Simulation summary

YCoZn4 (space group F-43m), at 2.5 GPa by DFT (PBEsol) => calculated band gap E<sub>g</sub> 0.32 eV
Pb<sub>4</sub>SSe<sub>3</sub> (space group No. 12) by r2SCAN meta-GGA => calculated band gap E<sub>g</sub> 0.68 eV
Ag<sub>2</sub>NiAl<sub>3</sub> (space group No. 156) by DFT (PBEsol) (remark: doubtful) => mean density of states in a window of roughly ±0.2 eV centred on E<sub>F</sub> 0.362 states/eV per atom
Mn<sub>8</sub>C (space group No. 225) by PBEsol+DMFT => maximum long-time d-shell magnetic moment in the paramagnetic phase 1.255 Bohr magnetons, largest unscreened (instantaneous) d-shell local moment 2.459 Bohr magnetons, mass enhancement m*/m 1.910
PbNiC<sub>2</sub>O<sub>6</sub> (space group No. 166), under 2.5 GPa by DFT (PBEsol) => magnetic moment per atom 0.20 μB per atom
CdHgZn3Se5 (space group Imm2), +3% biaxial strain in the (001) plane by r2SCAN meta-GGA => length of lattice vector a 4.246 angstrom, lattice parameter b 4.247 angstrom, cell parameter along the c axis 28.45 angstrom, ρ 5.851 g/cc, average distance from each atom to its closest neighbor 2.523 angstrom, distance from cadmium to the closest atom in its first coordination shell 2.651 angstrom
Ti3SiB (space group Cmcm) by DFT (PBEsol) (remark: without LO-TO splitting) => ω<sub>max</sub>(Γ) 633 cm⁻¹
TaCoIr (space group No. 194) by HSE06 hybrid DFT => calculated band gap E<sub>g</sub> 0.00 eV
C14H9I (space group Pnma), at 3 GPa by r2SCAN+D3(BJ) => calculated minimum vertical band gap 2.569 eV
HfZrNi<sub>2</sub>Au (space group No. 65), biaxial ε<sub>∥</sub> = +2%, (001) plane by r2SCAN meta-GGA (remark: doubtful) => mean density of states in a window of roughly ±0.2 eV centred on E<sub>F</sub> 0.565 states/eV per atom, E(ε) − E(0) 8.925 meV per atom
ZrNbI6 (space group P-31m), on the lattice of ZrVI6 by mTASK (remark: doubtful: a missing or small moment may come from starting with too little spin, or none) => mean density of states in a window of roughly ±0.2 eV centred on E<sub>F</sub> 1.165 states/eV per atom
Fe<sub>6</sub>GaMg (space group No. 123) by SevenNet-0 (machine-learned potential) => Voigt–Reuss–Hill shear modulus 38.09 GPa, E<sub>VRH</sub> 104.4 GPa, C11 156.9 GPa, C12 122.5 GPa, C13 124.1 GPa, C33 150.2 GPa
Te<sub>2</sub>Se (space group No. 160), biaxial ε<sub>∥</sub> = +1.2%, (0001) plane by DFT-LDA => calculated minimum vertical band gap 0.720 eV
Fe<sub>3</sub>Ir (space group No. 123), biaxial ε<sub>∥</sub> = +1.2%, (001) plane by DFT (PBEsol) => relative change in the (001) interplanar spacing -1.350 %
CdAg<sub>3</sub> (space group No. 194), fixed PdAg<sub>3</sub> cell by vdW-DF2 => calculated band gap E<sub>g</sub> 0.00 eV
GaAl<sub>6</sub>NSb<sub>6</sub> (space group No. 8) by DFT (PBEsol) => formation energy from the elements -0.13 eV atom⁻¹